Computed values

Formula  Symmetry  Theory  Result
Rb4NaCe3O8  R-3m  r2SCAN+U  Bader volume averaged over Rb sites 24.2 Å3; Bader volume averaged over Na sites 8.9 Å3; Bader volume averaged over Ce sites 17.0 Å3; Bader volume averaged over O sites 16.7 Å3
In1 Ni5 Sc12  Immm, orthorhombic  r2SCAN meta-GGA  Bader volume averaged over Sc sites 15.1 Å3; Bader volume averaged over Ni sites 26.4 Å3; Bader volume averaged over In sites 41.4 Å3
Ni6 Pd1 Rh1  P4/mmm, tetragonal  r2SCAN meta-GGA  Bader volume averaged over Ni sites 10.7 Å3; Bader volume averaged over Rh sites 14.5 Å3; Bader volume averaged over Pd sites 14.7 Å3
ScZr2Cu2  P4/mbm  r2SCAN meta-GGA  Bader volume averaged over Sc sites 14.0 Å3; Bader volume averaged over Zr sites 18.0 Å3; Bader volume averaged over Cu sites 21.7 Å3
O24 P6 Sn5  R-3, rhombohedral  r2SCAN meta-GGA  Bader volume averaged over Sn sites 11.7 Å3; Bader volume averaged over P sites 2.7 Å3; Bader volume averaged over O sites 15.8 Å3
Al17 Au3 La5  I4mm, tetragonal  r2SCAN meta-GGA  Bader volume averaged over La sites 23.3 Å3; Bader volume averaged over Au sites 35.5 Å3; Bader volume averaged over Al sites 17.8 Å3
Ac1 Pu2 Rb3 S6  C2/m, monoclinic  r2SCAN+rVV10  Bader volume averaged over Rb sites 28.3 Å3; Bader volume averaged over Ac sites 24.9 Å3; Bader volume averaged over Pu sites 21.2 Å3; Bader volume averaged over S sites 34.2 Å3
Al5 Rh1 Ru4  P4/mmm, tetragonal  r2SCAN meta-GGA  Bader volume averaged over Ru sites 21.6 Å3; Bader volume averaged over Rh sites 21.2 Å3; Bader volume averaged over Al sites 4.9 Å3
C24H28N4O4  P-1, triclinic  r2SCAN+rVV10  Bader volume averaged over C sites 9.4 Å3; Bader volume averaged over H sites 6.2 Å3; Bader volume averaged over O sites 14.8 Å3; Bader volume averaged over N sites 11.4 Å3
Sc2Ni12As7  P-6  r2SCAN meta-GGA  Bader volume averaged over Sc sites 11.1 Å3; Bader volume averaged over Ni sites 11.4 Å3; Bader volume averaged over As sites 16.5 Å3
Ag3 La2 Y3  Immm, orthorhombic  r2SCAN meta-GGA  Bader volume averaged over La sites 32.3 Å3; Bader volume averaged over Y sites 19.1 Å3; Bader volume averaged over Ag sites 31.7 Å3
K1 O2 Rh1  R-3m, rhombohedral  r2SCAN meta-GGA  Bader volume averaged over K sites 15.8 Å3; Bader volume averaged over Rh sites 12.8 Å3; Bader volume averaged over O sites 10.8 Å3